Calculations on the reaction Ge-Se + CH3OH → Ge-OCH3 + H-Se of one molecule with one Ge-Se bond in GeSe in non-crystalline form (at one 2.36 Å bond picked for a low transition state, with the attacked Ge bonded to 4 Se, and the leaving Se to 2 Ge at an angle of 97° to the bond) with rev-vdW-DF2 on r²SCAN+rVV10 geometries (remark: not checked against measurements; a learned potential made the glass) yield an energy of the pre-reaction complex relative to the gas-phase molecule and the bare glass of -0.71 eV.
With r²SCAN on r²SCAN+rVV10 geometries, we obtain for the reaction Si-O + H2O → Si-OH + H-O of one molecule with one Si-O bond in TiSi$_2$O$_6$ in non-crystalline form (at one 1.64 Å bond picked for a low product, with the attacked Si bonded to 4 O, and the leaving O to 1 Si and 1 Ti at an angle of 140° to the bond) (remark: not checked against measurements; a learned potential made the glass; other bonds change too; the search is unsure in glasses with a metal) an energy of the pre-reaction complex relative to the gas-phase molecule and the bare glass of -0.85 eV.